Computed values

Zn4MgSe5 (I-4m2, #119), -3% biaxial strain in the (001) plane | DFT-PBEsol | static dielectric constant: 9.5
NaYS2 (P2/m, #10) | DFT-r2SCAN | static dielectric constant: 12.2
BiBa2K2Sb (P-4m2, #115), 1 + 1 superlattice | r2SCAN+D4 | static dielectric constant: 9.1
SnCd2SiP4 (I-4, #82), +2.4% biaxial strain in the (110) plane, other dimensions held | DFT-PBEsol (remark: doubtful) | static dielectric constant: 15.5
MgBa2SeO6 (Fm-3m, #225) | DFT-PBEsol (remark: doubtful) | static dielectric constant: 16.2
Cs4BeSb2 (R-3m) | DFT-PBEsol | static dielectric constant: 8.6
Cs2AgAuTiS4 (C222), at 2 GPa | DFT-r2SCAN | static dielectric constant: 8.2
chalcopyrite AlAgS2, +2% uniaxial strain along [001] | DFT-PBEsol | static dielectric constant: 8.3